Al impurity at the bcc-Mo Σ13(431)[-111] STGB, on a Mo site at a distance of 3.5 Å from the grain boundary plane, 1 solute atom per 1.01 nm² of boundary by r²SCAN (remark: this method missed its lab check) → solute segregation energy, referenced to a substitutional site in bulk Mo (negative values favour segregation) 0.22 eV
F at the Mo/TiN coincidence phase boundary, (110) plane of Mo against the N-terminated (111) plane of TiN, solute at the most compressed of the Mo sites, 0.98 nm² of interface per solute, matching 14:13 surface unit cells, rotated 0.8°, TiN at 0.2% and -2.7% strain by r²SCAN (remark: not checked against measurements; an idealized interface, with no sites tried inside the TiN) → solute segregation energy, referenced to a substitutional site in bulk Mo (negative values favour segregation) -1.76 eV